With the study of a defect (r2SCAN, against HSE06's band edges), we obtain for a H interstitial defect in Li2HgSnTe4 in I-4 a defect formation energy for a midgap Fermi level, minimized over the allowed atomic chemical potentials of 1.56 eV.
Calculations on Ga-site Zn in hexagonal InGaO3 in P63/mmc with the study of a defect (r2SCAN, against HSE06's band edges, with one trapped carrier's self-interaction removed) yield a defect formation energy for a midgap Fermi level, minimized over the allowed atomic chemical potentials of 1.68 eV.
Calculations on a H interstitial defect in Be4Si3C5 in I-4m2 with the study of a defect (r2SCAN, against HSE06's band edges) yield a defect formation energy for a midgap Fermi level, minimized over the allowed atomic chemical potentials of 1.47 eV.
With the study of a defect (r2SCAN, against HSE06's band edges, with one trapped carrier's self-interaction removed), we obtain for Sr-site K in Sr2GaTaO6 in I4/m a defect formation energy for a midgap Fermi level, minimized over the allowed atomic chemical potentials of -0.38 eV.
With the study of a defect (r2SCAN, against HSE06's band edges), we obtain for Y-site Ca in YAgBr2Cl2 in Cmmm a defect formation energy for a midgap Fermi level, minimized over the allowed atomic chemical potentials of -0.26 eV.
With the study of a defect (r2SCAN, against HSE06's band edges), we obtain for a Cl interstitial defect in protoenstatite (MgSiO3) a defect formation energy for a midgap Fermi level, minimized over the allowed atomic chemical potentials of 3.29 eV and a Cl_i formation energy (E_F at midgap, elemental Cl reference) of 2.09 eV.
Calculations on Ag-site Pd in K3Na2Ag3Sn4O12 in C2/m with the study of a defect (r2SCAN, against HSE06's band edges) yield a defect formation energy for a midgap Fermi level, minimized over the allowed atomic chemical potentials of 1.61 eV.
With the study of a defect (r2SCAN, against HSE06's band edges), we obtain for interstitial H in Sr2Sc2O5 in C2/m a defect formation energy for a midgap Fermi level, minimized over the allowed atomic chemical potentials of 0.62 eV.
With the study of a defect (r2SCAN+rVV10, against HSE06's band edges), we obtain for a H interstitial defect in ordered Ga0.25Al0.75Sb0.5As0.5 in P-4m2 a defect formation energy for a midgap Fermi level, minimized over the allowed atomic chemical potentials of 1.49 eV.
Calculations on Be-site Li in ordered ZnBeSe0.5S1.5 in P21 with the study of a defect (r2SCAN+rVV10, against HSE06's band edges, with one trapped carrier's self-interaction removed) yield a defect formation energy for a midgap Fermi level, minimized over the allowed atomic chemical potentials of -0.48 eV.
Calculations on Mn on Ti's site in Ca2TiO4 in Pbca with the study of a defect (r2SCAN, against HSE06's band edges) yield a defect formation energy for a midgap Fermi level, minimized over the allowed atomic chemical potentials of -0.29 eV.
With the study of a defect (r2SCAN+rVV10, against HSE06's band edges, with one trapped carrier's self-interaction removed), we obtain for Br-site Se in beta-HfNBr in R-3m a defect formation energy for a midgap Fermi level, minimized over the allowed atomic chemical potentials of 0.82 eV.
With the study of a defect (r2SCAN, against HSE06's band edges), we obtain for K on Sr's site in SrB2S4 in Cccm a defect formation energy for a midgap Fermi level, minimized over the allowed atomic chemical potentials of 0.11 eV.
Calculations on Si-site B in ZnBeSnSiN4 in Pc with the study of a defect (r2SCAN, against HSE06's band edges) yield a defect formation energy for a midgap Fermi level, minimized over the allowed atomic chemical potentials of 1.83 eV.
Calculations on Sn-site In in RhSnCl5 in P212121 with the study of a defect (r2SCAN+rVV10, against HSE06's band edges) yield a defect formation energy for a midgap Fermi level, minimized over the allowed atomic chemical potentials of 1.53 eV.
With the study of a defect (r2SCAN+rVV10, against HSE06's band edges), we obtain for interstitial H in MgBe3Te4 in I-42m a defect formation energy for a midgap Fermi level, minimized over the allowed atomic chemical potentials of 1.59 eV.
Calculations on a H interstitial defect in Hg2SbF6 in P-1 with the study of a defect (r2SCAN+rVV10, against HSE06's band edges) yield a defect formation energy for a midgap Fermi level, minimized over the allowed atomic chemical potentials of 1.31 eV.
Calculations on Al-site Mg in Ba2BiAlSeS4 in Pnma with the study of a defect (r2SCAN+rVV10, against HSE06's band edges) yield a defect formation energy for a midgap Fermi level, minimized over the allowed atomic chemical potentials of 0.35 eV.
Calculations on interstitial H in Mg2Cd2Te3Se in C2 with the study of a defect (r2SCAN+rVV10, against HSE06's band edges) yield a defect formation energy for a midgap Fermi level, minimized over the allowed atomic chemical potentials of 1.84 eV.
Calculations on a H interstitial defect in BaTm2O4 in Pnma with the study of a defect (r2SCAN, against HSE06's band edges) yield a defect formation energy for a midgap Fermi level, minimized over the allowed atomic chemical potentials of 0.70 eV.
With the study of a defect (r2SCAN+rVV10, against HSE06's band edges), we obtain for interstitial H in NbTeI3 in P2/c a defect formation energy for a midgap Fermi level, minimized over the allowed atomic chemical potentials of 1.51 eV and a formation energy of H_i⁺ at the VBM of 1.11 eV.
With the study of a defect (r2SCAN, against HSE06's band edges), we obtain for a H interstitial defect in Cu3PSe2S2 in Pmn21 a defect formation energy for a midgap Fermi level, minimized over the allowed atomic chemical potentials of 1.72 eV.
With the study of a defect (r2SCAN+rVV10, against HSE06's band edges), we obtain for interstitial H in AlGe2As in Pmm2 a defect formation energy for a midgap Fermi level, minimized over the allowed atomic chemical potentials of 1.71 eV.
With the study of a defect (r2SCAN+rVV10, against HSE06's band edges, with one trapped carrier's self-interaction removed), we obtain for Na on Mg's site in Rb2LiCuMg2Te4 in C222 a defect formation energy for a midgap Fermi level, minimized over the allowed atomic chemical potentials of 0.00 eV.